DFT results

According to LDA, TiSnS4 in I-4 (+3% uniaxial strain along [001]) (remark: doubtful) has a mean electronic relative permittivity of 8.391. According to PET-OMat-S (machine-learned potential), W$_5$Mo$_2$N$_7$ in P$\bar{6}$m2 has a volume of 10.3 Å³ per atom. At the RPBE level, C15 SrPd$_2$ in Fd$\bar{3}$m (in the SrRh$_2$ lattice) shows a lowest optical phonon at the zone centre (negative if imaginary) of 82.09 cm⁻¹. At the EAM (force field) level, FePtNi$_6$ in Pmm2 shows a bulk modulus of 179 GPa.